DFT results

crystal	method	remark	result
one Sn atom on free-standing monolayer 1H-WS2 with a vacancy of one W and all its six S neighbours	r²SCAN+rVV10	not checked against measurements; the empty opening is metastable; the atom falls into the opening, which then holds it; leaving the opening costs more	E_b for penetration through the sheet, from the landing site 0.00 eV
single P atom on a pristine freestanding 1H-MoS₂ monolayer	RPBE-D3(0) on r²SCAN+rVV10 geometries	r2SCAN+rVV10 missed the one such barrier measured; the atom probably desorbs more easily than it passes; partly strain, at r2SCAN+rVV10's lattice constant	ΔE‡ for passage through the sheet (from the landing site) 3.27 eV
Mg adatom on a free-standing 1H-MoTe₂ monolayer with a V_Te2 column vacancy (top and bottom Te of the same column missing)	rev-vdW-DF2 on r²SCAN+rVV10 geometries	not checked against measurements; may not be converged; assumes that the spin changes freely; leaving the opening costs more	E_b for penetration through the sheet, from the landing site 0.94 eV
one Mg atom on suspended single-layer 1H-WSe₂ with two adjacent Se2 double vacancies, each an empty column	rev-vdW-DF2 on r²SCAN+rVV10 geometries	not checked against measurements; a trap on the path costs more to leave; leaving the opening costs more	E_b for penetration through the sheet, from the landing site 1.60 eV